Calculated properties

Formula  Space group  System  Method  Remark  Result
hydroxylated bixbyite Y2O3(111), with 3.1 bridging OH per nm²  -  surface Y atom (bonded to 6 O, and to Cl of the adsorbate; 1.6 Å below the adsorbate-free surface's top heavy atom) beside the adsorbed product of the step O-H* + HfCl4 → O-HfCl3* + HCl, coverage 0.52 per nm²  r²SCAN ΔSCF on r²SCAN+rVV10 geometries  its lab check passed, but had no case like this; its calibration, in a metal, may not carry over; the product may have lower forms; less sure for a transition metal in a compound  Y 3d5/2 binding energy (referenced to the vacuum level of the adsorbate-free surface, calibrated to one measured line) 160.16 eV
hydroxylated monoclinic ZrO2(-111), with 2.3 terminal OH, 2.3 bridging OH and 2.3 H2O per nm²  -  reaction O-H* + Hf(NEtMe)4 → O-Hf(NEtMe)3* + HNEtMe (first ligand exchange), 1.33 nm² cell  r²SCAN+rVV10  the saddle covers only a later part of the step  Bader charge of reacting H (TS) 0.49 e; Bader charge of reacting Hf (TS) 2.51 e; Bader charge of reacting N (TS) -1.19 e
amorphous InGaZnO4 (cooled at 270 K/ps)  -  Zn atom (bonded to 4 O at 1.89 to 2.08 Å), defect-free, quenched sample 6  LAK on r²SCAN geometries  such values missed their lab check; a learned potential made the glass; the sign means little, as η is near 1  C_Q(⁶⁷Zn) 34.6 MHz
Y substituting for Ti in amorphous Ti42C17N41  -  sample mean, one value per site  RPBE on r²SCAN geometries  not checked against measurements; a learned potential made the glass; some hops differ from the host atom's; some hops end in hardly any well; sites were chosen for an easy hop of the host's atom  Q − Q_self for the vacancy hop, with Ti as the self-diffusing atom (barrier difference less binding) -1.59 eV
loss of H⁺ and H2O from [Ca(H2O)8]²⁺ to give [Ca(OH)(H2O)6]⁺ in aqueous solution  -  -  ωB97M-V/SMD//B3LYP-D4 with 12 explicit outer waters  this method missed its lab check; the method's mean absolute error on like measurements is 1.6 log units  pKa value at 25 °C 10.7; standard Gibbs free energy of reaction at 25 °C 60.8 kJ mol⁻¹
hydroxylated wurtzite ZnO(0001) (5.6 bridging OH/nm²)  -  surface Zn atom (bonded to 3 O, and to Cl of the adsorbate; 1.3 Å below the adsorbate-free surface's top heavy atom) beside reacted SiCl4 (split into Cl3Si (on O) and Cl (on Zn)), 0.92 nm⁻² coverage  PBEsol ΔSCF on r²SCAN+rVV10 geometries  its lab check passed, but had no case like this; the slab has an unscreened polarization field; the slab's own field lowers the top's lines by roughly 0.2 eV against the substrate's; its calibration, in a metal, may not carry over; other products may be lower  Zn 2p3/2 binding energy (referenced to the vacuum level of the adsorbate-free surface, calibrated to one measured line) 1024.11 eV
the reaction Ti(N(CH3)2)(Cp)* → Ti(Cp)* + N(CH3)2* on Si-terminated C54-TiSi2(111)  -  -  r²SCAN+rVV10//rev-vdW-DF2  the same calculation in rev-vdW-DF2 missed its lab check  forward barrier E_a,fwd, referenced to the adsorbed reactant 0.47 eV
the reaction Ru(cymene)(chd)* + O* → Ru(cyclo[C(CH(CH2)(CH3))CHCHC(CH3)CHCH])(chd)* + OH* on Ru(10-15) precovered with 5.9 O per nm²  -  1.69 nm² cell, chd: 1,3-cyclohexadiene, cymene: p-cymene  r²SCAN+rVV10//rev-vdW-DF2  the same calculation in rev-vdW-DF2 missed its lab check on clean surfaces' barriers; the layer rearranges into a higher form than its reference, and a lower one may exist; the search may have missed a lower arrangement of the layer; the clean surface's cell may differ in width  transition-state energy relative to that on the clean surface, both referenced to the gas phase 3.11 eV
reaction ZrI4* + SiCl3* → ZrI3* + SiCl3I* on Si-terminated ZrSi2(021) (axes c < a < b)  -  -  harmonic transition-state theory on optB88-vdW//rev-vdW-DF2  the same calculation in rev-vdW-DF2 missed its lab check on barriers; close to its periodic image, so may depend on the cell's size  log10 of the forward rate coefficient in s⁻¹ per surface site at 200 °C, for unit coverages of the reactants 3.1; log10 of the forward rate coefficient in s⁻¹ per surface site at 300 °C, for unit coverages of the reactants 4.9; log10 of the forward rate coefficient in s⁻¹ per surface site at 400 °C, for unit coverages of the reactants 6.1
BHI* → BI* + H* on Mo(110)  -  -  r²SCAN+rVV10//rev-vdW-DF2  the same calculation in rev-vdW-DF2 missed its lab check; the barrier may be far too high, as the path may not begin at the reactant's lowest pose; only an estimate, as no saddle converged  forward barrier E_a,fwd, referenced to the adsorbed reactant 0.33 eV
bare Cu(111)  -  reaction [CH3S]* + HfCp(NMe2)3 → NMe2* + [CH3S]Hf(C5H5)(NMe2)2 (HfCp(NMe2)3 = (cyclopentadienyl)tris(dimethylamido)hafnium) at a full inhibitor layer of methanethiol (bound by MeSH → CH3S* + ½ H2; 6.1 per nm²), less one molecule per cell,, 1.48 nm² cell  r²SCAN+rVV10  not checked against measurements  apparent activation energy relative to the separated reactants 0.63 eV; E_a from the adsorbed state 1.52 eV; reaction energy from the separated reactants to the adsorbed products 0.21 eV; reaction energy between isolated reactants and isolated products 1.17 eV
amorphous 3:1:1 indium-gallium-zinc oxide  -  In atom (bonded to 6 O at 2.12 to 2.35 Å), sample 2, generated by quenching, no defect introduced  DFT-r2SCAN  such values missed their lab check, which had only other elements; a learned potential made the glass  indium-115 quadrupolar coupling C_Q 165 MHz; electric-field-gradient (EFG) asymmetry η 0.77
amorphous Si2N2O substrate exposing 1.7 NH2, 3.4 OH and 3.4 NH sites per square nanometer  -  reaction O-H* + Hf(NMe2)4 → O-Hf(NMe2)3* + HNMe2 (with further changes of bonds; Hf(NMe2)4 = tetrakis(dimethylamido)hafnium), supercell area of 1.18 nm²  ωB97M-V//r²SCAN+rVV10  not checked against measurements; its edge-sharing tetrahedra may be unusually reactive; one patch of a glass that a learned potential made; the slab has a lower form  ΔE_r for non-interacting reactants going to non-interacting products, with the surface annealed -2.09 eV
SiCl3F/NiSi(111) with mixed Ni/Si termination  -  -  rev-vdW-DF2  this method missed its lab check on binding energies  Gibbs free energy change on adsorption (harmonic) at 200 °C and 10 Pa 0.82 eV; Gibbs free energy change on adsorption (harmonic) at 300 °C and 10 Pa 1.05 eV; Gibbs free energy change on adsorption (harmonic) at 400 °C and 10 Pa 1.29 eV
Pd + Hg system (two neutral atoms in free space)  -  lowest electronic state found, relative to the separated-atom limit  scalar-relativistic Hartree-Fock  not checked against measurements  energy relative to the separated atoms at R = 0.9 Å 470.3 eV; energy relative to the separated atoms at R = 1 Å 299.5 eV; energy relative to the separated atoms at R = 1.1 Å 194.4 eV; energy relative to the separated atoms at R = 1.2 Å 128.1 eV; energy relative to the separated atoms at R = 1.3 Å 85.55 eV; energy relative to the separated atoms at R = 1.4 Å 57.54 eV
interstitial H in amorphous In-Ga-O with an In/Ga atomic ratio of 3/1  -  number of atoms: 180, sample index: 4  DD-PBE0 + transition-state theory with r²SCAN prefactors  a learned potential made the glass; the activation energy is too high, to judge by measurements  activation energy for defect diffusion (charge +1, 100–400 °C) 0.98 eV; base-10 logarithm of the diffusivity prefactor D_0 in cm²/s in the +1 charge state, 100–400 °C -2.1
a free-standing (100) film of 8 cation layers cut from tetragonal (P42/nmc) HfO2  -  indexed on a 3.6 × 3.6 × 5.2 Å cell, at -3% biaxial strain, bare  r²SCAN+rVV10  not checked against measurements; the film left that phase as it relaxed, and what it became depends on the search  mean cation Bader charge Q_B in cation layer 1 from the surface, averaged over the upper and lower faces 2.60 e; mean cation Bader charge Q_B in cation layer 2 from the surface, averaged over the upper and lower faces 2.65 e; mean cation Bader charge Q_B in cation layer 3 from the surface, averaged over the upper and lower faces 2.66 e; mean cation Bader charge Q_B in cation layer 4 from the surface, averaged over the upper and lower faces 2.66 e
diamond cubic Si  Fd-3m  Ge on Si's site, neutral  DFT-PBEsol  -  germanium–silicon distance for the 4 closest silicon neighbors 2.39 angstrom; Ge–Si bond-stretching force constant (4 nearest Si neighbours) 7.6 eV/Å²
Si vacancy close to the SiO2/4H-SiC interface, SiO2 covering both polar faces of the 4H-SiC  -  in 4H-SiC, 5.8 Å from interface 1 on the Si face (0001) facing SiO2, bonded to 4 C  DFT-HSE06  one site in one model; the defect moves or rebonds away from this site  net spin moment of the cell at charge 0 2 Bohr magnetons; minimum carbon–carbon separation across the vacancy in the 0 charge state 1.52 angstrom; largest Hirshfeld atomic magnetic moment, on C, in charge state 0 0.47 Bohr magnetons
V_O defect in the interface region of a-Al2O3 on a-InGaZnO4  -  with the Fermi level at the a-InGaZnO4 VBM and O2 molecules as reference state, 4.3 Å into a-Al2O3 from interface 1, 4 aluminum neighbors  DFT-r2SCAN  one site in one model; includes a wider rearrangement of the stack; a lower structure may be missing; not checked against measurements  defect formation energy in charge state +2 0.74 eV
bimolecular surface reaction of IrF6 and BH2 adsorbates to IrF5 and BH2F adsorbates on the (111) face of iridium  -  -  harmonic transition-state theory on RPBE//rev-vdW-DF2  a reactant or product has no intact minimum; further bonds break past the saddle  log10 of the forward rate coefficient in s⁻¹ per surface site at 200 °C, for unit coverages of the reactants 9.6; log10 of the forward rate coefficient in s⁻¹ per surface site at 300 °C, for unit coverages of the reactants 10.1; log10 of the forward rate coefficient in s⁻¹ per surface site at 400 °C, for unit coverages of the reactants 10.5
gas-phase reaction TiCl3(OMe) → TiCl2(OMe) + Cl  -  -  a collision-limit estimate on ωB97M(2)//PBE0-D3(BJ)  not checked against measurements  log10 of an upper bound on the high-pressure rate constant in s⁻¹ at 200 °C -25.0; log10 of an upper bound on the high-pressure rate constant in s⁻¹ at 300 °C -17.5; log10 of an upper bound on the high-pressure rate constant in s⁻¹ at 400 °C -12.2
Sn(SiCl3)Cl3 → SnCl3 + SiCl3 (gas phase)  -  -  PBE0-D3(BJ)//ωB97X-D3(BJ)  not checked against measurements  bond dissociation energy (BDE) at 0 K 2.52 eV
β-Si3N4(0001) surface with 6.0 NH2/nm² and 6.0 NH/nm²  -  reaction N-H* + Hf(NEtMe)4 → N-Hf(NEtMe)3* + HNEtMe (first ligand exchange), surface supercell of 1.50 nm²  RPBE//r²SCAN+rVV10  not checked against measurements; includes a rearrangement after desorption  desorption energy of the gas-phase product -1.57 eV
gas-phase abstraction Rh(Me-amd)(CO)2 + H → Rh(CH3NC(CH2)NCH3)(CO)2 + H2  -  Me-amd: N,N'-dimethylacetamidinate  PW6B95-D3(BJ)//ωB97X-D3(BJ)  the same calculation in ωB97M-V missed its lab check on transition metals' reaction enthalpies  enthalpy of reaction at 298 K -34.6 kJ mol⁻¹
D022 HfGa3  I4/mmm, tetragonal  -  LAK  not checked against measurements  ballistic conductance per unit area across the (001) plane 0.462 ×10¹⁵ S/m²; ballistic conductance per unit area across the (100) plane 0.525 ×10¹⁵ S/m²; ballistic conductance per unit area across the (110) plane 0.481 ×10¹⁵ S/m²; ballistic conductance per unit area across the (101) plane 0.523 ×10¹⁵ S/m²; ballistic conductance per unit area across the (111) plane 0.484 ×10¹⁵ S/m²; orientation-averaged ballistic conductance per unit area 0.498 ×10¹⁵ S/m²
surface reaction SiClN(CH3)2_ads → SiN(CH3)2_ads + Cl_ads on Ti5Si3(0001), Si/Ti termination  -  -  optB88-vdW//rev-vdW-DF2  not checked against measurements; the program warned about an electronic state  reaction energy with each species adsorbed separately -0.89 eV
the B20 CoSi(001) / 15.6 O atoms per nm² / B20 CoSi(001) junction  -  listed from the bottom up, close-packed rows parallel  DFT-r2SCAN  an idealized interface; a lower structure may exist  average net charge of the interlayer's oxygen atoms from Bader partitioning -1.67 e; shortest O–Si interatomic distance 1.58 angstrom; shortest O–Co interatomic distance 1.96 angstrom
La-doped wurtzite GaN with La on 33.3% of cation sites  -  film orientation (0001), -3% biaxial strain, single quasi-random Ga32La16N48 supercell, mono-domain  DFT (LDA)  the same calculation in r2SCAN+rVV10 missed its lab check; functionals disagree widely  substrate-clamped piezoelectric constant d33,f in the out-of-plane direction -0.07 pm/V
cubic Ni  Fm-3m, cubic  Au solute atom at the (111) surface, substitutional Au in the Ni edge row of a close-packed step (type B, triangular microfacet), Au–Au spacing 7.3 Å along the step, unreconstructed vicinal (332) with 11.3 Å terraces  DFT-PBEsol  converged only to about 0.04 eV  work-function shift Δφ with respect to the clean surface 0.05 eV
diamond-cubic Ge  -  H-F pair (H_i–F_i), at the measured lattice, charge 0, atom: F with 1 Ge at 1.90 Å, part of the defect  PBEsol ΔSCF on r²SCAN geometries  such values missed their lab check, which had only other elements; one k-point can split like atoms by about 0.3 eV  F 1s core-level binding energy shift relative to interstitial F in charge state -1 1.59 eV
Y–Ce co-doped polar o-phase HfO2 (Pca2_1) with Y on 12.5% and Ce on 6.25% of cation sites, compensated by vacancies on 3.12% of O sites  -  fully relaxed, one Hf26Y4Ce2O62 special quasirandom structure (SQS), single-domain, x_1 along the long axis and x_3 along P, with P referenced to fluorite  DFT-PBEsol  not checked against measurements; the polar phase is strongly distorted  stiffness tensor element c44 67 GPa; stiffness tensor element c55 58 GPa; stiffness tensor element c66 69 GPa